DFT results

1. beta-CoAl, +1% biaxial strain in the (110) plane: EAM (force field) mean atomic volume 11.1 A^3/atom
2. Pb2CGe [P-4m2]: PET-OMAD-S (machine-learned potential) mean atomic volume 24.4 A^3/atom
3. TaNbO5 [P2/m]: MACE-MPA-0 (machine-learned potential) mean atomic volume 12.9 A^3/atom
4. ordered Ge2.5Si0.5N4 [I-4], +2.4% biaxial strain in the (001) plane: DFT-PBEsol mean atomic volume 11.2 A^3/atom